{"formula": "hexagonal SnTiO₂", "sg": "P6̄, #174", "xc": "PBE+U", "density of states within about 0.4 eV of the Fermi level [states/eV per atom]": 0.450}
{"formula": "Ge2Y2Te5", "sg": "P-3m1", "case": "-0.75% biaxial strain in the (0001) plane", "xc": "rVV10", "energy relative to the unstrained cell [meV/atom]": 0.827, "mean in-plane stress, positive in tension [GPa]": -0.555}
{"formula": "tetragonal TaSbS₅", "sg": "I4mm, #107", "xc": "MACE-MPA-0 (machine-learned potential)", "formation energy [eV/atom]": -0.11}
{"formula": "rhombohedral Co₃NiGe₄", "sg": "R3, #146", "case": "ε_biax = +0.8% in the (0001) plane", "xc": "PBEsol", "volume [Å³/atom]": 12.2}